First-principles data

Within r2SCAN, HgZn3S4 (P-43m) is found to have a lattice parameter along the a axis of 5.520 Å, a mass per unit volume of 5.182 g/cm³ and an avg. NN distance r_NN of 2.371 Å.

Within HSE06, orthorhombic NaCN (#62) (remark: doubtful: two programs disagree under PBEsol) is found to have a lattice parameter along the a axis of 9.807 Å and a c-axis lattice parameter of 7.583 Å.